With MACE-MPA-0 (machine-learned potential), we obtain for Mg2 N4 Si1 Sn1 (I-4) a C44 of 113.9 GPa.

With GGA-PBE, we obtain for a neutral interstitial H atom in Co1 Ir1 Si2 Y1 (I-4m2) (25 atoms per supercell) a largest displacement magnitude among host-lattice atoms of 0.075 Å.

With GGA-PBEsol, we obtain for pyrite-type platinum diphosphide a formation enthalpy of -0.79 eV per atom.

Calculations on an ultrathin sheet of Sb2Te3 (diantimony tritelluride) (R-3m) (2-layer stack) with LDA yield a CBM depth below vacuum of 4.58 eV.

With SCAN, we obtain for Al5 Ni2 (P63/mmc) an average DOS within approximately ±0.4 eV of the Fermi level of 0.345 states/eV per atom.

With GGA-PBE, we obtain for ZnSiN2 (zinc silicon nitride) (P3m1) (remark: doubtful: it includes the strain energy of another functional's geometry) a formation enthalpy of -0.44 eV per atom.

Calculations on an ultrathin sheet of ordered PtSe1.25S0.75 with GGA-PBE yield a formation enthalpy of -0.39 eV per atom.

Calculations on a La-for-Ba substitution in Ba2 Cu3 O8 Y1 (P4/mmm) (1 out of 4) with GGA-PBE yield a substitution energy of -3.26 eV.